First-principles data

Within r2SCAN, iridium replacing hafnium (Ir_Hf) in monoclinic hafnium oxide (No. 14) (spin magnetic moments of 1 and 0 μB in charge states -4 and -5, respectively, metastable in charge state -4) (remark: it has rearranged away from the named sites; one charge is never the lowest (negative U); the host also self-traps holes; such values missed their lab check) is found to have an emission FWHM at 0 K for hole capture in charge state -5 of 0.43 eV.